formula	space group	functional	result	lab value
C15 CaAl2	Fd-3m, No. 227	DFT-PBE	ρ 2.43 g/cm^3; atomization energy per atom 3.25 eV/atom; DOS(EF) 0.45 per eV per atom	density = 2.405 g/cm³ (X-ray density)
La7Te8	Fm-3m, No. 225	r2SCAN+rVV10	ρ 6.19 g/cm^3; energy relative to competing phases 8 meV atom⁻¹; atomization energy per atom 5.16 eV/atom; DOS(EF) 0.53 per eV per atom	-
SrLa2Au3Si3	P-6m2, No. 187	DFT-PBE	ρ 8.00 g/cm^3; energy relative to competing phases -9 meV atom⁻¹; atomization energy per atom 4.45 eV/atom; DOS(EF) 0.38 per eV per atom	-
Ca2FeO3Cl	P4/nmm, No. 129	r2SCAN+U+rVV10	ρ 3.67 g/cm^3; energy relative to competing phases 1 meV atom⁻¹	-
AgMg2InTe4	I-42m, No. 121	DFT (r2SCAN)	ρ 4.78 g/cm^3; energy relative to competing phases 8 meV atom⁻¹; atomization energy per atom 2.93 eV/atom	-
Zr11Te8	P2/m, No. 10	r2SCAN+rVV10	ρ 7.37 g/cm^3; energy relative to competing phases 22 meV atom⁻¹; atomization energy per atom 5.43 eV/atom; DOS(EF) 0.47 per eV per atom	-
PbGaNbO6	P312, No. 149	r2SCAN+rVV10	ρ 7.36 g/cm^3; energy relative to competing phases 71 meV atom⁻¹; atomization energy per atom 5.36 eV/atom	-
LaBi3O4I4	Amm2	vdW-DF3-opt2	ρ 7.42 g/cm^3; energy relative to competing phases 7 meV atom⁻¹	-